Computed values

hP12-WB2 [P63/mmc], (10-12) surface, slab: large
functional: learned potential, on a structure that it relaxed and DFT didn't
H2O adsorption energy E_ads by machine-learned force field (MLFF-optimised geometry, not re-optimised with DFT): -0.99 eV
NH3 adsorption energy E_ads by machine-learned force field (MLFF-optimised geometry, not re-optimised with DFT): -1.53 eV
adsorption energy of H2O relative to that of NH3 from a machine-learned interatomic potential (geometry optimized with the potential, not with DFT): 0.54 eV

RbNb3Mo2O14 [R-3m]
functional: hybrid DFT (HSE06)
atomic volume: 17 Å3/atom

Ca2W3O8 [Cm], neutral O vacancy, O-rich regime
functional: r2SCAN+U
formation energy: 4.8 eV

Nb2S3 [P6322], (0001) surface
functional: DFT (r2SCAN)
remark: may be polar
γ_surf: 1.4 J m⁻²

Cd3WN4 [Pmn2_1]
functional: hybrid DFT (HSE06)
atomic volume: 15 Å3/atom

(120)-oriented beta-NaFeO2-type magnesium silicon nitride surface
functional: DFT (r2SCAN)
γ_surf: 2.3 J m⁻²

Rb3Zr2I7 [P-1]
functional: hybrid DFT (HSE06)
calculated VBM–CBM gap: 0.9 eV

Cd2Au2O7 [Imma]
functional: DFT (r2SCAN)
density: 9.11 g/cm3
energy above the convex hull of competing phases: 149 meV per atom
E_coh: 3.08 eV atom⁻¹